Computed values

harmonic transition-state theory on r²SCAN+rVV10//rev-vdW-DF2 gives the reaction Rh(CH2CHCH2)3* → Rh(CH2CHCH2)2(CH2CHCH)* + H* on Rh(211) precovered with 7.9 NH per nm² (1.78 nm² cell) (remark: the same calculation in rev-vdW-DF2 missed its lab check on clean surfaces' barriers; the layer rearranges into a higher form than its reference, and a lower one may exist; the barrier may be too low, as DFT didn't follow the whole path; the slab's lower magnetic state isn't used; may be too fast, as any rise to the separated fragments isn't counted) a log10 γ (reaction probability per gas-phase collision with the surface, no blocking by the layer, 300 °C) of 0.0.
harmonic transition-state theory on optB88-vdW//rev-vdW-DF2 predicts that CH3CH2OH(ads) → CH3CHOH(ads) + H(ads) on Ru(0001) at a CH2CHCHCH2 precoverage of 2.0 nm⁻² (1.02 nm² cell) (remark: the same calculation in rev-vdW-DF2 missed its lab check on clean surfaces' barriers; any barrier to entering the layer is left out) has a log10 γ (reaction probability per gas-phase collision with the surface, no blocking by the layer, 300 °C) of -4.2.
harmonic transition-state theory on RPBE//rev-vdW-DF2 gives the surface step Ni(CO)4(ads) → Ni(CO)3(ads) + CO(ads) on Al/Ni-terminated NiAl(110) with a preadsorbed CH3CH(CH2)CH3 coverage of 2.1 nm⁻² (0.94 nm² cell) (remark: no saddle, as the path falls straight to the products; may be too fast, as any rise to the separated fragments isn't counted) a log10 γ (reaction probability per gas-phase collision with the surface, no blocking by the layer, 300 °C) of -10.8.
harmonic transition-state theory on r²SCAN+rVV10//rev-vdW-DF2 gives the reaction HCHO* → HCO* + H* on Ir(111) precovered with 2.5 Me-amd per nm² (1.61 nm² cell, Me-amd: N,N'-dimethylacetamidinate) (remark: the same calculation in rev-vdW-DF2 missed its lab check on clean surfaces' barriers; any barrier to entering the layer is left out) a log10 γ (reaction probability per gas-phase collision with the surface, no blocking by the layer, 300 °C) of 0.0.